gas-phase reaction Fe(C6H6)(chd) → Fe(C6H6) + chd, chd: 1,3-cyclohexadiene by a collision-limit estimate on ωB97M-V//PBE0-D3(BJ) (remark: not checked against measurements; the functionals disagree widely; spin-contaminated) -> log10 of the upper limit to the high-pressure-limit rate constant (s⁻¹) at 200 °C -2.8, log10 of the upper limit to the high-pressure-limit rate constant (s⁻¹) at 300 °C 1.2, log10 of the upper limit to the high-pressure-limit rate constant (s⁻¹) at 400 °C 4.0
aqueous reaction between the HF2⁻ anion and Si(OH)2F-CH2SiH3 (a cluster analogue of SiC or SiCO) that breaks the Si–C linkage, 3 further explicit waters, etchant at 1 mol/L, associative path by PBE0-D3(BJ)/SMD//B3LYP-D4 (remark: this method missed its lab check) -> maximum Gibbs energy rise from the reactants or any minimum to a later transition state at 25 °C 140.6 kJ/mol, log10 of the Eyring rate constant per bond (s⁻¹) at 25 °C and 1 M etchant -11.8
Ni at the Σ5 symmetric tilt grain boundary on the (310) plane with [001] tilt axis in fcc Cu, one solute atom per 0.81 nm² by PBEsol (remark: only its sign in r2SCAN was checked against measurements) -> Rice-Wang change in work of separation per solute atom, solute at its most stable site on either fracture surface (negative if embrittling) -0.01 eV
Σ41 (910)[001] symmetric tilt grain boundary in bcc W by PBEsol+SOC + Landauer transport (remark: the same calculation in r2SCAN missed its lab check) -> RA 0.654 fΩ m², mean electron reflection probability 34.8 %, ballistic Landauer conductance per unit area 0.5321 ×10¹⁵ S/m²
InGaZnO4 in #10, Zn(Ga), Ga and Zn ordered in rows, charge 0, spin 1/2, about Cs symmetry, nucleus: Zn with 4 O at 1.94 to 1.98 Å, part of the defect, 2.52 Å from the atom with the most spin by HSE06 (remark: the isotropic part lacks core polarization) -> a_iso(⁶⁷Zn) -20.3 MHz, axial hyperfine parameter b(⁶⁷Zn) (where A∥ = a + 2b) 2.24 MHz
bond-scission step SiH2N(C(CH3)(NCH(CH3)2))(CH(CH3)2)(ad) → H(ad) + SiHN(C(CH3)(NCH(CH3)2))(CH(CH3)2)(ad) on the Si-terminated (111) facet of CoSi2 by optB88-vdW//rev-vdW-DF2 (remark: the same calculation in rev-vdW-DF2 missed its lab check) -> activation energy (Ea) relative to the adsorbed reactant state 0.61 eV
amorphous SiO2 film surface with an areal OH density of 4.1/nm², reaction O-H* + HfCp(OMe)3 → O-Hf(C5H5)(OMe)2* + MeOH (HfCp(OMe)3 = (cyclopentadienyl)trimethoxohafnium), 1.45 nm² cell by rev-vdW-DF2//r²SCAN+rVV10 (remark: r2SCAN+rVV10 missed its lab check on barriers; one patch of a glass that a learned potential made; the slab has a lower form) -> activation energy from the adsorbed state 0.36 eV, ΔETS (vs. separated reactants) -1.00 eV
polar orthorhombic (Pca21) ZrO2 with Gd on 12.5% of the cation sites and compensating vacancies on 3.12% of the O sites, (001) film at 0% biaxial strain, one quasi-random Zr28Gd4O62 cell by r²SCAN+rVV10 (remark: a more distorted form of the stress-free polar phase is lower) -> average effective coordination number of Gd 6.9, average bond distance of Gd to its bonded neighbors 2.331 Å, average effective coordination number of Zr 6.5, average bond distance of Zr to its bonded neighbors 2.137 Å, average effective coordination number of O 3.3, average bond distance of O to its bonded neighbors 2.151 Å
GeSi3 in P-4m2, W on Si's site, an ordered alloy, on the 1c site with 4 Si neighbours at a mean 2.36 Å by DD-RSH-CAM (remark: spin-orbit coupling matters here, and is left out; less sure for a partly filled d or f shell; a charge may not be stable; this method missed its lab check) -> transition level ε(0/-1) measured from the VBM 0.84 eV, transition level ε(0/-1) measured down from the CBM 0.06 eV
aqueous cleavage of the Ge-Cl bond of Ge(OH)3-Cl by HF with H3O⁺, 3 further explicit waters, etchant at 1 mol/L, its parts already together, associative path by LC-ωPBE-D3(BJ)/SMD//B3LYP-D4 (remark: this method missed its lab check) -> maximum Gibbs energy rise from the reactants or any minimum to a later transition state at 25 °C 53.3 kJ/mol, log10 of the per-bond transition state theory rate in s⁻¹ at 25 °C with 1 M preformed etchant complex 3.5
Pt2Si in I4/mmm, in tension along [110], other stresses relaxed by PBEsol (remark: not checked against measurements) -> ε_eng at peak tensile stress 2.1 %
baddeleyite-type HfO2, Fe(Hf), charge 0, spin 2, about C1 symmetry, nucleus: O with 1 Fe at 2.06 Å and 3 Hf at 2.17 to 2.42 Å, 2.06 Å from the atom with the most spin by r²SCAN on HSE06 geometries (remark: the ground state is unsure; in a test radical the isotropic part was over 25% off the all-electron value) -> isotropic hyperfine interaction with the oxygen-17 nucleus -5.63 MHz, ¹⁷O anisotropic HFCC A_aniso (A∥ = A_iso + 2A_aniso) 1.34 MHz
the aqueous equilibrium [Fe(H2O)6]³⁺ + C2H3O3⁻ ⇌ [Fe(C2H3O3)(H2O)4]²⁺ + 2 H2O, ligand, in any protonation state: glycolate by r²SCAN-D4/SMD//B3LYP-D4 with 12 explicit outer waters (remark: the same calculation in ωB97M-V/SMD missed its lab check; the method's mean absolute error on like measurements is 1.9 log units) -> log₁₀ K_bind (25 °C) 6.8
Si, Ca(Si) by HSE06 -> nearest-neighbour distance dNN of Ca (neighbour: Si), charge +1 2.73 Å, displacement of Ca from the lattice site in charge state +1 1.12 Å, nearest-neighbour distance dNN of Ca (neighbour: Si), charge 0 2.73 Å, displacement of Ca from the lattice site in charge state 0 1.16 Å, nearest-neighbour distance dNN of Ca (neighbour: Si), charge -1 2.74 Å, displacement of Ca from the lattice site in charge state -1 1.09 Å
BN in #216, N(i), charge +1, spin 1, about D2d symmetry, nucleus: N with 4 B at 1.52 to 1.58 Å, 2.25 Å from the atom with the most spin, mean of 8 alike by PBEsol on HSE06 geometries -> isotropic part of the nitrogen-14 hyperfine tensor 4.02 MHz, axial part b of the ¹⁴N hyperfine interaction (A∥ = a_iso + 2b) 1.45 MHz, Voronoi atomic spin population ρ 0.043 electrons
gaseous GeH3(NCO), name: (isocyanato)germane by ωB97M-V without VV10//ωB97X-D3(BJ) -> net dipole moment 3.01 D